r2SCAN+rVV10 run on single Ta adatom on bare wurtzite ZnO(10-10), including any reaction with the surface (remark: this method missed its lab check; it reacts with the surface, and a lower structure may well be missing) finished: atomic binding energy to the surface, referenced to the atom in vacuum (positive if bound) = 7.71 eV
r2SCAN+rVV10 run on Ag/TiN(111) (single adatom, 1 ML NH adsorbed at next-layer N sites), unreacted with the surface (remark: this method missed its lab check; an idealized termination) finished: atomic binding energy to the surface, referenced to the atom in vacuum (positive if bound) = 0.68 eV
rev-vdW-DF2 run on one Mg atom adsorbed on the bare (0001) surface of α-Al2O3, unreacted with the surface (remark: the same calculation in r2SCAN+rVV10 missed its lab check) finished: atomic binding energy to the surface, referenced to the atom in vacuum (positive if bound) = 1.24 eV
rev-vdW-DF2 run on adsorbed W monomer on Si(100)-(2×1) with one F at each end of every surface dimer, including any reaction with the surface (remark: the same calculation in r2SCAN+rVV10 missed its lab check; it reacts with the surface, and a lower structure may well be missing) finished: atomic binding energy to the surface, referenced to the atom in vacuum (positive if bound) = 4.96 eV
RPBE run on lone Co ad-atom directly on TaC(100), with no layer in between, unreacted with the surface (remark: the same calculation in r2SCAN+rVV10 missed its lab check) finished: atomic binding energy to the surface, referenced to the atom in vacuum (positive if bound) = 2.66 eV
RPBE run on isolated Ti atom on Ru(0001) precovered with 1 ML of fcc-site H, including any reaction with the surface (remark: the same calculation in r2SCAN+rVV10 missed its lab check; it reacts with the surface, and a lower structure may well be missing) finished: atomic binding energy to the surface, referenced to the atom in vacuum (positive if bound) = 4.68 eV
rev-vdW-DF2 run on a single Ir adatom on monolayer 1T-HfS2, including any reaction with the surface (remark: the same calculation in r2SCAN+rVV10 missed its lab check; it reacts with the surface, and a lower structure may well be missing) finished: atomic binding energy to the surface, referenced to the atom in vacuum (positive if bound) = 5.25 eV
rev-vdW-DF2 run on a single Co adatom on chlorinated monoclinic HfO2(-111), with 2.3 terminal Cl and 6.9 bridging Cl per nm², including any reaction with the surface (remark: the same calculation in r2SCAN+rVV10 missed its lab check; it reacts with the surface, and a lower structure may well be missing) finished: atomic binding energy to the surface, referenced to the atom in vacuum (positive if bound) = 2.32 eV
HSE06+D3(BJ)//r2SCAN+rVV10 run on single Cu adatom on α-cristobalite SiO2(101) with 4.9 F per nm², unreacted with the surface (remark: the same calculation in r2SCAN+rVV10 missed its lab check) finished: atomic binding energy to the surface, referenced to the atom in vacuum (positive if bound) = 0.22 eV
RPBE run on a single Mo adatom on Mo(110), with half a layer of O in threefold hollows (2×1), including any reaction with the surface (remark: the same calculation in r2SCAN+rVV10 missed its lab check; it reacts with the surface, and a lower structure may well be missing) finished: atomic binding energy to the surface, referenced to the atom in vacuum (positive if bound) = 3.63 eV
r2SCAN+rVV10 run on single W adatom on Si0.5Ge0.5(100)-(2×1), with one H on each dimer atom, including any reaction with the surface (remark: this method missed its lab check; it reacts with the surface, and a lower structure may well be missing) finished: atomic binding energy to the surface, referenced to the atom in vacuum (positive if bound) = 4.13 eV
RPBE run on Cu(100) with a single Cu adatom, unreacted with the surface (remark: the same calculation in r2SCAN+rVV10 missed its lab check) finished: atomic binding energy to the surface, referenced to the atom in vacuum (positive if bound) = 2.49 eV